Simulation summary

| compound | space group | system | method | result |
|---|---|---|---|---|
| ZnInGaO$_{4}$ (indium gallium zinc oxide) | R3m | indium-site silver (AgIn) | DFT-r2SCAN | nearest-neighbor Ag-O distance (charge state +2) 2.05 Å; Ag dopant offset from the lattice site at q = +2 0.01 Å; nearest-neighbor Ag-O distance (charge state +1) 2.07 Å; Ag dopant offset from the lattice site at q = +1 0.01 Å; nearest-neighbor Ag-O distance (charge state 0) 2.20 Å; Ag dopant offset from the lattice site at q = 0 0.00 Å |
| rutile SnO2 | P42/mnm | Ag on Sn's site | DFT-r2SCAN | nearest-neighbor Ag-O distance (charge state -1) 2.11 Å; Ag dopant offset from the lattice site at q = -1 0.00 Å |